DFT results

Q: What does r²SCAN ΔSCF on r²SCAN+rVV10 geometries give for a C atom (bonded to 2 H and C, and to 2 Co of the surface) of intact adsorbed AlEt3 on adsorbate-free Co(0001) (areal coverage of 1.19 per square nanometer) (remark: not checked against measurements; partly dissociated, with a bond stretched by over 18%; at best metastable, as a reacted form is lower)?
A: The core-level C 1s binding-energy shift (relative to C bonded to 2 H, C and Al in gaseous AlEt3, after adding the adsorbate-free surface's work function) is -0.24 eV, the initial-state part of the C 1s shift (relative to C bonded to 2 H, C and Al in gaseous AlEt3, after adding the adsorbate-free surface's work function) is 2.79 eV and the final-state (screening) part of the C 1s shift (relative to C bonded to 2 H, C and Al in gaseous AlEt3, after adding the adsorbate-free surface's work function) is -3.03 eV.

Q: What does HISS give for a complex of a W atom occupying a Hf lattice site and the H interstitial in ZrHfO<sub>4</sub> in Pc, #7 (total spin moment of 0 μB in the +3 charge state and 1 μB in the +2 charge state) (remark: the pair isn't bound at some charges; the host also self-traps holes; such barriers missed their lab check, and real ones can be far lower)?
A: The classical hole-capture energy barrier from the crossing of the configuration-coordinate curves, initial charge +2 is 1.31 eV and the Marcus-theory energy barrier to hole capture, initial charge +2 is 1.08 eV.

Q: What does rev-vdW-DF2//r²SCAN+rVV10 give for the etch step (*O)3SiF + HCl(g) + NH3(g) → (*O)2SiClF + *OH + NH3(g) (HCl breaking the Si-O back bond, with NH3 as the proton's relay) on (101) surface of α-cristobalite SiO<sub>2</sub> with a single-silanol density of 4.9 nm⁻² (1.63 nm² surface cell) (remark: not checked against measurements; a proton is already shared or passed in the adsorbed state)?
A: The energy of co-adsorption of both molecules prior to reaction (exothermic negative) is -1.88 eV.

Q: What does one-shot HSE06 on r²SCAN+rVV10 orbitals and geometries give for an unsupported (110) nanosheet of 4 cation layers taken from the Pbcn polymorph of TiO<sub>2</sub> (isostructural with α-PbO<sub>2</sub>) (Miller indices referred to a 4.5 × 5.5 × 4.9 Å cell, 2 HF adsorbed per 35 Å² surface cell on each side) (remark: not checked against measurements; sensitive to the arrangement of H; one-shot gaps come out too wide in this compound; the k-mesh can miss a band edge)?
A: The EA (average of both surfaces) is 4.09 eV and the calculated band gap (counting any surface states) is 4.80 eV.

Q: What does ωB97X-D3(BJ) give for an intermediate of the gas-phase protolysis WH2Cp2 + PH3 → WH2(PH2)Cp + CpH (singlet, W–C not yet broken, W–P already formed, no other reacting bond present)?
A: The length of the W–C bond that is cleaved in the reaction is 2.31 Å, the MBO of the W–C bond that breaks in the reaction is 2.24, the length of the H–P bond that is cleaved in the reaction is 2.41 Å, the MBO of the H–P bond that breaks in the reaction is 0.06, the r_W–P (bond formed during the reaction) is 2.47 Å and the MBO of the W–P bond that forms in the reaction is 1.14.

Task: estimate the HISS result for oxygen vacancy near the Si<sub>4</sub>O<sub>5</sub>N<sub>2</sub>/Si(001) interface (4.7 Å into the amorphous Si4O5N2 from interface 1, total charge 0, reaction: among the atoms of Si-Si + HF, a step that breaks F-H and forms Si-H and Si-F) (remark: one path at one site in one model; the start is hardly a minimum; the reactants have a lower arrangement; the products have a lower arrangement; not checked against measurements).
Answer: ΔE<sub>rxn</sub> -4.51 eV

Q: What does r²SCAN give for a C dangling bond (backed by three C, a C on a Si site of the top layer) with added CH3 near the interface of SiO2 on the polar faces of 4H-SiC (model 4) (1.1 Å into the 4H-SiC from interface 1, the Si face, (0001), of 4H-SiC against SiO2) (remark: one site in one model; its depth differs with its charge; this method missed its lab check)?
A: The C–H interatomic distance, q = 0 is 1.078 Å, the harmonic C-H stretch wavenumber, charge state 0 is 3228 cm^-1, the anharmonic C-H stretch wavenumber, charge state 0 is 3122 cm^-1, the harmonic ν̃(C–D) for defect charge 0 is 2370 cm^-1 and the ν<sub>anh</sub>(C-D), charge 0 is 2312 cm^-1.

Q: What does r²SCAN on HSE06 geometries give for a complex of C on the Si site and a F atom occupying a C lattice site in 4H-SiC (4H polytype, charge +2, spin 1/2, on the hexagonal site of Si and the quasi-cubic site of C, about Cs symmetry, nucleus: Si with 4 C at 1.88 to 1.93 Å, 3.03 Å from the atom with the most spin, mean of 2 alike) (remark: the isotropic part lacks core polarization)?
A: The isotropic ²⁹Si hyperfine parameter A<sub>iso</sub> is -31.8 MHz and the anisotropic part b of the silicon-29 hyperfine interaction (where A∥ = a + 2b) is -1.80 MHz.

Task: estimate the r²SCAN + T-matrix result for Ge on Al's site in wurtzite AlN in P63mc (charge +1) (remark: not checked against measurements; the defect's scattering is probably a little low; a charged defect's resonance can depend on the cell's size).
Answer: lowest phonon scattering resonance frequency (sharp or broad) from phase-shift analysis 6.7 THz

Task: estimate the r²SCAN+rVV10 result for one Kr atom in amorphous phase of Ga<sub>2</sub>O<sub>3</sub> (at rest in the lowest-energy site of one cell, centered 0.7 Å from the nearest atom of the pristine glass, shortest contact Kr–O 2.74 Å) (remark: a learned potential made the glass; bonds of the glass change).
Answer: net Bader charge of the krypton atom 0.02 e, largest shift in position of a host atom 2.04 Å and host strain energy 0.73 eV

Q: What does PBEsol ΔSCF on HSE06 geometries give for a Zn atom (bonded to 4 O at 1.95 to 2.06 Å; 2.6 Å from the defect's centre; 1.8 Å into the amorphous InGaZn4O7 from the interface) at an O vacancy (charge +2; 0.6 Å into the amorphous InGaZn4O7 from the interface) in a stack of non-crystalline HfO<sub>2</sub> layer over a non-crystalline InGaZn<sub>4</sub>O<sub>7</sub> underlayer (remark: atoms' shifts narrowly missed their lab check; one small model of the interface; includes a wider rearrangement of the stack)?
A: The defect-induced shift in the Zn 2p binding energy of the same atom is 0.25 eV, the Zn 2p ΔBE, initial-state part (with defect minus without, same atom) is 0.16 eV and the final-state component of the Zn 2p CLS vs. the same atom in the defect-free cell is 0.09 eV.

Q: What does r²SCAN give for an O atom (bonded to 1 In, 1 Ga and 1 Zn; 1.63 Å from the defect) at interstitial H (charge +1; as a hydroxyl; nearest metals Ga at 2.6 Å, Zn at 2.6 Å, In at 2.7 Å, In at 2.7 Å and In at 2.7 Å) in amorphous indium gallium zinc oxide with an atomic ratio of In:Ga:Zn = 2:3:1 (remark: such values missed their lab check; a learned potential made the glass; the structure isn't a minimum in HSE06; includes a lasting rearrangement of the glass)?
A: The C_Q (e²qQ/h) of ¹⁷O is -4.34 MHz and the asymmetry parameter of the nuclear quadrupole interaction is 0.61.